Computed values

| Compound | Space group | Case | Theory | Remark | Result |
|---|---|---|---|---|---|
| CsPbBr3 (cesium lead bromide) | No. 63 | - | HISS+SOC | - | calculated VBM–CBM gap 3.00 eV |
| PbSnHg2P4 | No. 82 | - | PET-OMat-S (machine-learned potential) | - | polycrystalline shear modulus in the Voigt-Reuss-Hill approximation 25.67 GPa; Hill-averaged Young's modulus 65.77 GPa; stiffness matrix element C11 71.84 GPa; stiffness matrix element C12 38.80 GPa; stiffness matrix element C13 39.63 GPa; stiffness matrix element C33 70.79 GPa |
| AuAlSe2 | P42/m | - | mBJ | - | directionally averaged hole effective mass (harmonic mean) 0.828 mₑ |
| wolframite-type scandium tantalate | No. 13 | ε_[010] = -1%, uniaxial | GGA-PBEsol | - | lowest Γ-point phonon frequency excluding acoustic modes (imaginary reported as negative) 112.8 cm^-1; average high-frequency dielectric constant 5.117; static refractive index n(0) averaged over directions 2.262 |
| SrAuSb | P-6m2 | +0.8% uniaxial strain along [11-20] | r2SCAN meta-GGA | - | lowest Γ-point phonon frequency excluding acoustic modes (imaginary reported as negative) 35.04 cm^-1 |
| Zn2BaO3 | No. 71 | - | MACE-MPA-0 (machine-learned potential) | - | mean atomic volume 13.9 A^3/atom |
| Ba2Cd2As2O | I4/mmm | - | MACE-MPA-0 (machine-learned potential) | without LO-TO splitting | highest Γ-point phonon frequency 325 cm^-1 |
| Mg4Rh2SnGe | P-6m2 | - | HSE06 hybrid DFT | - | calculated VBM–CBM gap 0.00 eV |
| Al2Zn2Sr | No. 123 | - | r2SCAN meta-GGA | - | lowest Γ-point phonon frequency excluding acoustic modes (imaginary reported as negative) 134.8 cm^-1; 300 K lattice-scattering resistivity in the basal plane 10.29 uOhm cm; ρc (phonon-limited, 300 K) 14.42 uOhm cm; λ 0.317; electron mean free path at 300 K 13.18 nm |
| SnGe7Si4 | P1 | -1.6% biaxial strain in the (001) plane | MACE-MPA-0 (machine-learned potential) | - | lowest Γ-point phonon frequency excluding acoustic modes (imaginary reported as negative) 71.05 cm^-1 |
| Mg2Cd3Se2Te3 | Imm2 | at 2 GPa | r2SCAN meta-GGA | - | static εr 8.6 |
| A15 SnV3 | - | - | HSE06 hybrid DFT | - | electronic density of states near the Fermi level (within about 0.2 eV) 0.806 states/eV per atom |
| Ga7AlAs7Bi | No. 160 | - | r2SCAN meta-GGA | doubtful; metallic, and in good metals electrons carry most of the heat; the lattice part leaves out scattering by electrons, so may be too high | κL,c(300 K) 5.927 W/m·K |
| Pt10TaHf | No. 12 | - | GGA-PBEsol | - | mean atomic volume 15.4 A^3/atom |
| Al2InAs3 | No. 44 | under an applied pressure of 2 GPa | GGA-PBEsol | - | mean atomic volume 23.8 A^3/atom |
| Cs2Ag2HfS4 | C222 | - | rev-vdW-DF2 | - | conduction-band effective mass 0.35 mₑ |
| Cu2SiSe3 | No. 36 | - | r2SCAN meta-GGA | - | mean atomic volume 20.7 A^3/atom |
| Zn3HgMg2Te6 | No. 156 | - | SevenNet-l3i5 (machine-learned potential) | without LO-TO splitting | highest Γ-point phonon frequency 251 cm^-1 |
| Si3C | No. 156 | - | WC | - | mean atomic volume 14.6 A^3/atom |
| AlCuAu | No. 40 | - | GGA-PBEsol | - | mean atomic volume 14.2 A^3/atom |
| VSn2S3Se3 | R3 | - | rev-vdW-DF2 | - | calculated VBM–CBM gap 0.00 eV |
| WNb3S8 | No. 12 | - | optB88-vdW | doubtful: it includes the strain energy of another functional's geometry | enthalpy of mixing ΔH_mix from the P-3m1 end members NbS2 and WS2 2.660 meV atom⁻¹ |
| ZrTaSi | Imma | - | PET-OMAD-S (machine-learned potential) | - | compression modulus 149 GPa |
| ZrTiSb | No. 107 | - | GGA-PBEsol | - | stiffness matrix element C13 76.99 GPa; stiffness matrix element C33 218.2 GPa; stiffness matrix element C44 71.39 GPa; directionally averaged bare plasma frequency 3.224 eV; ωp (basal plane) 2.757 eV; ħω_p,c 3.998 eV |